DFT results

[DFT-HSE06] GeMg₄Si [P4/mmm, No. 123] (remark: doubtful: it includes the strain energy of another functional's geometry): excess enthalpy over a mechanical mixture of Fm3̄m Mg₂Si and Fm3̄m Mg₂Ge = 0.061 meV per atom